DFT results

Y3Sc3CuSi2 (#189)
functional: vdW-DF3-opt2
enthalpy of formation: -0.50 eV/atom

RbNaCdO2 (#12)
functional: DFT (LDA)
V/N: 17.5 Å³ per atom

Cs3Au3P2 (R-3m)
functional: DFT (r2SCAN)
V/N: 32.6 Å³ per atom

Mo2Ga (I4/mmm)
functional: DFT (LDA)
enthalpy of formation: -0.12 eV/atom

Y2CuGa (#225)
functional: WC
enthalpy of formation: -0.45 eV/atom

MgCuAl (#74)
functional: DFT (r2SCAN)
remark: without LO-TO splitting
highest optical phonon frequency at Γ: 445 1/cm

Mn2PtGe (#123), -3.6% uniaxial strain along [100]
functional: hybrid DFT (HSE06)
remark: without LO-TO splitting
highest optical phonon frequency at Γ: 246 1/cm

ZrTi2Se6 (P-3m1), -2.4% uniaxial strain along [1-100]
functional: LAK
near-Fermi-level density of states (DOS, window half-width ≈ 0.2 eV): 0.129 states/eV per atom

rock-salt caesium bromide (#225)
functional: DFT (LDA)
V/N: 43.4 Å³ per atom

BaCaS2 (#166)
functional: DFT (r2SCAN)
remark: without LO-TO splitting
highest optical phonon frequency at Γ: 250 1/cm

LaY2Cu (P4mm)
functional: hybrid DFT (HSE06)
enthalpy of formation: -0.06 eV/atom

Ti2Au (I4/mmm)
functional: rVV10
V/N: 17.5 Å³ per atom

BaMg3O4 (#65)
functional: vdW-DF-cx
electron effective mass m*: 0.28 m_0

ZrSSe (P3m1), +2% biaxial strain in the (0001) plane
functional: r²SCAN+D3(BJ)
strain component in the direction normal to (0001): -0.975 %

SrAg2Au2 (#139)
functional: hybrid DFT (HSE06)
near-Fermi-level density of states (DOS, window half-width ≈ 0.2 eV): 0.348 states/eV per atom

Y2ScInN4 (#47)
functional: DFT (PBEsol)
polycrystalline transverse sound velocity: 4.388 km s⁻¹
Debye temperature from elastic constants: 612.2 K

InGa5Bi6 (#156), -3% biaxial strain in the (0001) plane
functional: DFT (PBEsol)
mean in-plane stress (negative in compression): -2.555 GPa

GaAl3P2Bi2 (#160), +1.5% biaxial strain in the (0001) plane, other dimensions held
functional: HSE03
strain-induced change in total energy: 4.985 meV/atom
mean in-plane stress (negative in compression): 1.988 GPa

Mg2CdS3 (#9)
functional: hybrid DFT (HSE06)
average nearest-neighbor distance around Cd (CN = 4): 2.546 angstrom
average nearest-neighbor distance around Mg (CN = 4): 2.452 angstrom

Si3GeTe4I4 (P1), -2.25% biaxial strain in the (010) plane, other dimensions held
functional: sX-LDA
calculated VBM–CBM gap: 0.96 eV

V5Ge (#65), on the lattice of V5Sn
functional: DFT (r2SCAN)
remark: without LO-TO splitting
highest optical phonon frequency at Γ: 279 1/cm

Sc6Ni2PdZn3 (Cmmm)
functional: PET-OMat-S (machine-learned potential)
polycrystalline transverse sound velocity: 2.752 km s⁻¹
Debye temperature from elastic constants: 350.8 K

LaAlS2 (#31)
functional: PBEsol+D3
V/N: 20.4 Å³ per atom

MnCoAl (#129)
functional: DFT (PBEsol)
lowest zone-centre optic mode frequency (negative when imaginary): 153.6 1/cm